Simulation summary

A free-standing 2D crystal of WTe2 was studied in PBEsol, where its ionization energy equals 4.75 eV.
orthorhombic MgCdHF3 in Cmcm (+0.5% biaxial strain in the (001) plane) was studied in PBEsol (remark: doubtful), where its hole mass (harmonic mean over directions) equals 2.400 m_e.